Computed values

| Formula | Space group | System | Functional | Remark | Result |
|---|---|---|---|---|---|
| α-quartz SiO2(10-10) with 7.6 vicinal silanols per nm² | - | Zr atom (bonded to 4 Cl, and to O of the surface) of intact adsorbed ZrCl4, coverage 0.76 per nm² | r²SCAN ΔSCF on r²SCAN+rVV10 geometries | its lab check passed, but had no case like this; its calibration, in a metal, may not carry over; less sure for a transition metal in a compound | Zr 3d5/2 binding energy (referenced to the vacuum level of the adsorbate-free surface, calibrated to one measured line) 188.44 eV |
| 6-cation-layer (01-11) free-standing slab of La₂O₃ in the hexagonal P-3m1 phase | - | Miller indices referred to a 3.9 × 3.9 × 6.1 Å cell, 2×1 surface cell, 3 NH₃ adsorbed per 55 Å² cell on each surface | one-shot HSE06 on r²SCAN+rVV10 orbitals and geometries | not checked against measurements; some molecules are loosely bound and turn easily; sensitive to the arrangement of H | ΔIP vs. bare film (bulk VBM reference, mean of both surfaces) -0.80 eV |
| a single Nb adatom on Mo(100) | - | - | transition-state theory on PBEsol | the same calculation in r2SCAN+rVV10 missed its lab check on barriers | single-path hopping rate in the most favourable direction at 25 °C 1.2e-06 s⁻¹; single-path hopping rate in the most favourable direction at 100 °C 0.0059 s⁻¹; single-path hopping rate in the most favourable direction at 250 °C 100 s⁻¹; single-path hopping rate in the most favourable direction at 400 °C 22000 s⁻¹ |
| an extra Cd atom in porous organosilicate glass (SiCOH) with two methyl groups to three Si | - | charge 0, mean over cells' lowest sites | HSE06 on r²SCAN geometries | not checked against measurements; the glass is a bond-switching model | solution energy (atomic Cd reference) 0.01 eV |
| amorphous In-Zn-O with In:Zn = 5:1 | - | Zn atom (bonded to 4 O; to 5 O without the defect; 3.07 Å from the defect) at interstitial H (charge -1; as H on metal; nearest metals In at 1.8 Å, In at 1.9 Å, In at 2.1 Å, Zn at 3.1 Å and In at 3.4 Å) | HSE06 on r²SCAN geometries | such values missed their lab check; a learned potential made the glass; the structure isn't a minimum in HSE06; usually not the lowest form at this charge | ⁶⁷Zn quadrupole coupling constant (C_Q) 43.2 MHz |
| bare W(110) | - | ordered monolayer of C6H6O (R-OH → RO* + ½ H2, R = phenyl), 4.72 molecules per nm², 2 per cell | rev-vdW-DF2 | not checked against measurements | substrate workfunction (WF) before SAM deposition 5.10 eV |
| monoclinic HfO₂ | - | Sn_Hf–Liᵢ complex, μ_tot(q = +1) = 0 μB, μ_tot(q = 0) = 1 μB | DFT-HSE06 | one charge is never the lowest (negative U); from an extrapolated curve; such values missed their lab check | reorganization energy in charge state 0, from the optimized geometry of charge state +1 1.22 eV; Huang–Rhys factor on the q = 0 potential energy surface, starting from the q = +1 structure 27 |
| AsH₃ adsorbed on hydroxylated β-Ga₂O₃(010) with 5.8 terminal OH and 5.8 bridging OH per nm² | - | molecularly adsorbed at 0.73 per nm² | r²SCAN+rVV10 | - | E_def(surface) 0.06 eV; energy cost of distorting the adsorbate from its free geometry to its adsorbed geometry 0.01 eV; adsorbate-slab interaction energy, excluding deformation energies -0.49 eV; dispersion component of the adsorption energy from the nonlocal correlation functional -0.21 eV; change in zero-point vibrational energy on adsorption 0.05 eV; harmonic wavenumber of the highest-frequency adsorbate mode 2234 cm^-1 |
| the reaction BOC(CH3)(CHC(CH3)(O))* → acac* + B* on Ir(100) | - | acac: acetylacetonate | rev-vdW-DF2 | the barrier may be too low, as DFT didn't follow the whole path | r(B···O) of the scissile bond in the transition structure 2.40 Å; absolute value of the transition-state imaginary frequency, frozen slab 78 cm^-1; Bader charge on the adsorbate in the transition state (net) -0.22 e; ZPE difference between transition state and initial state -0.03 eV |
| MoN | Pnma, No. 62 | gold impurity atoms dissolved, Δμ_i ≤ 0 and vacancy E_f ≥ 0 as the only bounds on the rich limits, no limits from other compounds | RPBE on r²SCAN geometries | not checked against measurements; the perfect host can distort, which makes this less sure; this route is in doubt | Mo-rich equilibrium activation enthalpy of interstitial diffusion, with its most stable site as the zero of energy 7.16 eV; N-rich equilibrium activation enthalpy of interstitial diffusion, with its most stable site as the zero of energy 7.59 eV |
| Ge dangling bond (backed by three Ge) with added OH near the HfO₂/Ge(001) interface | - | in the germanium layer, 0.6 Å away from interface 2 with HfO₂, bottom (001) face | DFT-r2SCAN | one site in one model; the site was built around H, so may be tight; a lower structure may be missing; the passivant also bonds to other atoms; a nearby site is lower; a lower state of another sort isn't counted; its depth differs with its charge; not checked against measurements | reaction energy for passivation exchanging atoms with gas-phase O₂ and H₂, Fermi level at mid-gap of Ge, exothermic negative -3.54 eV; reaction energy for passivation by H₂O with release of 1/2 H₂ (E_F at Ge mid-gap, negative = exothermic) -1.05 eV |
| Y/P co-doped tetragonal HfO₂ (P42/nmc) with 3.12% Y and 3.12% P on the cation sites | - | unstressed, disorder represented by a single Hf₃₀YPO₆₄ quasirandom cell | DFT-PBEsol | the same calculation in r2SCAN+rVV10 missed its lab check | energy relative to the polar orthorhombic Pca2_1 phase -10.8 meV per formula unit |
| H* on Ru(10-15) with 7.4 pre-adsorbed CH₃* per nm² | - | supercell area of 1.35 nm² | rev-vdW-DF2 | this method missed its lab check on clean surfaces | ΔE_f (vs. H₂(g)) -0.42 eV; adsorption energy penalty vs. the clean surface (positive = weaker binding) 0.22 eV |
| amorphous SiCN:H with a hydrogen content of 21 at.% (simulation cell Si₄₆N₃₂C₂₆H₂₈) | - | reaction Si-N + H2 → Si-H + H-N of one molecule with one Si-N bond, for a single 1.87 Å bond selected for its low transition-state energy, attacked Si coordinated by 3 N and 1 C, leaving N by 3 Si at 108° and 133° to that bond | r²SCAN on r²SCAN+rVV10 geometries | barely checked against measurements; the glass is a bond-switching model; this glass's gap and easiest reactions may be those of defects; probably about 0.2 eV too low, to judge by coupled cluster on molecules | energy of the transition state with respect to the separated reactants (free molecule and glass) 1.27 eV; reaction barrier measured from the molecule's most stable state beside the bond 0.18 eV |
| wurtzite AlN | P6₃mc, No. 186 | C_N–Sc_Al complex, charge +3, C1 symmetry, local vibrational mode: the only one, mainly a stretch of N-C | DFT-r2SCAN | - | fractional contribution of the defect's carbon atom to the kinetic energy of the mode 0.56; fractional contribution to the kinetic energy of the mode from one nitrogen atom located 1.38 Å from the defect carbon 0.41; vibration angle of the defect's C atom with respect to the c-axis 32 ° |
| Si2Cl6 adsorbed on Si-terminated Mo3Si(110) precovered with 7.4 Cl per nm² | - | 1.35 nm² cell | rev-vdW-DF2 | - | net QTAIM charge on the adsorbate 0.01 e; adsorbate-induced work function change -0.06 eV; highest adsorbate normal-mode frequency (harmonic approximation) 590 cm^-1 |
| amorphous InGaZnO_x (In/Ga/Zn molar ratio 1/4/1) | - | H atom (neighbours Zn at 1.78 Å (which has 3 O), In at 1.87 Å (5 O); nearest O at 2.52 and 2.56 Å) at interstitial H (charge -1; as H on metal; nearest metals Zn at 1.8 Å, In at 1.9 Å, Ga at 2.9 Å, Zn at 2.9 Å and In at 3.1 Å) | LAK on r²SCAN geometries | such values missed their lab check, which had only other elements; a learned potential made the glass; usually not the lowest form at this charge; the sign means little, as η is near 1 | ²H C_Q 0.038 MHz; electric field gradient asymmetry parameter 0.89 |
| otherwise H-terminated 3C-SiC(001)-(2×1) surface | - | reaction CH3* + H* → CH2* + H2(g) (elimination from an adsorbed fragment; the group's H leaves with the other site's H) at the two atoms of one dimer (Si-CH3 and Si-H), 1.52 nm² supercell | r²SCAN+rVV10 | not checked against measurements; a structure isn't fully relaxed; its electronic state is in doubt | reaction energy with products at infinite separation 3.31 eV; E_des of the gaseous product 0.01 eV |
| initially bare α-Al2O3(0001), then modified (O replaced by 2 F: 7.3 per nm²) | - | recoil ejection of AlF from the surface, kick along the outward normal to the group AlF as a whole, which has 1 Al-O and 2 Al-F bonds to the surface and whose Al lies 0.88 Å below the highest atom, 1.37 nm² cell at 0 K, one trajectory after a recoil of 8.51 eV, the departing fragment being the kicked atoms with any ligands that hung on them, less any that have broken away | r²SCAN molecular dynamics | - | spin moment integrated in the departing fragment's atomic spheres at 155.91 fs 0.00 μB; spin moment integrated in the departing fragment's atomic spheres at 251.57 fs 0.00 μB |
| (V_O + H) near the interface of amorphous SiO₂ with overlying monoclinic HfO₂(001) | - | d_int = 2.0 Å (in a-SiO₂, from interface #1) | DFT-r2SCAN | one site in one model; the passivant doesn't stay bonded at the defect; includes a wider rearrangement of the stack; not checked against measurements | binding energy (positive if bound) relative to interstitial H 3.2 Å into the amorphous SiO2 (Fermi level at the VBM of monoclinic HfO2) -0.56 eV |
| clean Si(001)-2×1 | - | band of the bend of SnH bonded to three Si (2 modes per cell) at the reacting site after the step AsH3(g) → AsH2* + H* (at the two atoms of one dimer (bare Si and bare Sn)), 2.4 nm² cell | DFT-PBEsol | not checked against measurements; the product may have lower forms; rough, from few k-points | per-cell infrared absorption intensity summed over x and y in the surface plane 780 km/mol |
| reaction CoCp(CO)2* → Co(cyclo[CCHCHCHCH])(CO)2* + H* on Si-terminated CoSi2(111) precovered with 6.1 I per nm² | - | supercell area of 1.49 nm² | harmonic transition-state theory on RPBE//rev-vdW-DF2 | the layer rearranges into a higher form than its reference, and a lower one may exist; the search may have missed a lower arrangement of the layer; may be too fast, as any rise to the separated fragments isn't counted; the reactant is unbound in this method, so this means little | log10 k_f(200 °C) in s⁻¹ -21.9; log10 k_f(300 °C) in s⁻¹ -16.0; log10 k_f(400 °C) in s⁻¹ -11.9 |
| Nb on Ti's site in amorphous Ti42Si8N50 | - | mean over sites | DFT-r2SCAN | not checked against measurements; a learned potential made the glass | E_sub with μ_Nb and μ_Ti set to the bulk elements 1.19 eV |
| non-crystalline Si₃N₄ with 4.3 F and 4.3 NH terminations per nm² | - | N atom (bonded to 2 C and Hf, and to Si of the surface) of intact adsorbed Hf(NMe2)4, θ = 0.86 nm⁻² | PBEsol ΔSCF on r²SCAN+rVV10 geometries | its lab check passed, but had no case like this; one small patch, and a learned potential made the glass; the surface is metastable, as it has a lower form | N 1s binding energy (referenced to the vacuum level of the adsorbate-free surface, calibrated to one measured line) 403.93 eV; XPS chemical shift of N 1s from the substrate component 1.00 eV |
| interstitial O near the interface of SiO2 on Si0.75Ge0.25(001) strained to Si | - | 0.8 Å into the Si0.75Ge0.25 from interface 2, bonded to 2 Si at charge 0, bonded to 2 Si at charge -2 | DFT-HSE06 | one site in one model; its rebonding leaves an atom further out short of a bond; this method missed its lab check | isotropic 29Si hyperfine parameter at the most spin-polarized atom in charge state -1 -270.0 MHz |
| HfZrO₄ | Pc, No. 7 | Al_Hf–W_Hf complex, atomically ordered alloy, global-minimum geometry for each charge state q | DFT-HSE06 | the supercell may bias an open shell's anisotropy; it may have changed its form; not checked against measurements | thermodynamic transition level ε(0/-1) relative to the valence band maximum under +2% biaxial strain in the (001) plane 3.974 eV |
| fluorinated monoclinic ZrO2(-111), with 18.0 F per nm² | - | ligand transfer F* + AlCl(CH3)2 → Cl* + AlF(CH3)2, which hands Cl to a top Zr atom (originally bonded to 5 F and 3 O; already with 1 Cl in place of as many F), 1.33 nm² cell | transition-state theory on HSE06-D3(BJ)//r²SCAN+rVV10 | r2SCAN+rVV10 missed its lab check on barriers; a lower path may exist; the products lie above the transition state; the starting surface has a lower form; the surface is metastable, as it has a lower form | log10 of the rate per vacant site in s⁻¹ for barrier crossing from the gas phase, 1 Torr and 350 °C 4.0; log10 of the rate constant (s⁻¹) from the adsorbed state at 150 °C 1.2; log10 of the rate constant (s⁻¹) from the adsorbed state at 250 °C 3.3; log10 of the rate constant (s⁻¹) from the adsorbed state at 350 °C 4.8 |
| amorphous Ga-Zn-O with Ga:Zn = 1:2 | - | O atom (bonded to 1 Ga and 3 Zn; to 1 Ga and 2 Zn without the defect; 2.46 Å from the defect) at interstitial H (charge -1; as H on metal; nearest metals Zn at 1.7 Å, Ga at 1.8 Å, Ga at 2.7 Å, Zn at 2.8 Å and Zn at 3.0 Å) | LAK on r²SCAN geometries | such values missed their lab check; a learned potential made the glass; usually not the lowest form at this charge; includes a lasting rearrangement of the glass | nuclear quadrupole coupling constant C_Q of ¹⁷O 2.79 MHz |
| decomposition of surface-bound CO₂ to surface-bound CO and O on Si-terminated ZrSi₂(021) (c < a < b) | - | - | r²SCAN+rVV10//rev-vdW-DF2 | the same calculation in rev-vdW-DF2 missed its lab check | energy barrier for the surface reaction from the adsorbed initial state 0.34 eV; apparent activation barrier, referenced to the gas-phase reactant -0.46 eV |
| otherwise clean GaN(10-10) with one In placed in the nearest top site of like kind that is not bonded to the site | - | reaction CH3* + H* → CH4(g) (recombinative desorption) at two bonded surface atoms (Ga-CH3 and N-H), 1.32 nm² supercell | RPBE//r²SCAN+rVV10 | not checked against measurements | reaction energy with products at infinite separation 1.08 eV; ΔE_rxn (adsorbed products, before desorption) 1.18 eV; E_des of the gaseous product -0.11 eV |
| amorphous In-Ga-O with In:Ga = 1:1 | - | In atom (neighbours O at 2.08, 2.10, 2.13 and 2.23 Å; H at 1.89 Å; nearest metal In at 3.15 Å; 1.89 Å from the defect) at an O vacancy holding one H (charge 0; as H on metal; the missing O was bonded to 2 In and 1 Ga; nearest metals Ga at 2.0 Å, In at 2.0 Å, In at 2.1 Å, In at 3.7 Å and Ga at 3.7 Å) | HSE06 on r²SCAN geometries | a learned potential made the glass; it may ionize in a larger cell; this form is never the stable one in HSE06 | local s spin magnetization inside the PAW sphere -0.003 electrons; p-orbital spin population in the atom's PAW sphere 0.011 electrons; l = 2 spin population in the atom's PAW augmentation sphere 0.007 electrons |
| clean Pt(111) | - | C atom (in C12H9Co2O6; bonded to C and 2 Co, and to Pt of the surface) of reacted dicobalt hexacarbonyl tert-butylacetylene (split into C12H9Co2O6 (on Pt) and H (on Pt)), θ = 0.94 nm⁻² | RPBE ΔSCF on r²SCAN+rVV10 geometries | not checked against measurements; other products may be lower | core-level C 1s binding-energy shift (relative to C bonded to H, C and 2 Co in gaseous CCTBA, after adding the adsorbate-free surface's work function) -1.12 eV |